compound & symmetry & theory & minimum optical phonon frequency ω$_{min}$ at the Γ point (imaginary modes negative) [cm-1] \\
\hline
Cd$_6$SnSiNF & F-43m & LDA & -78.12 \\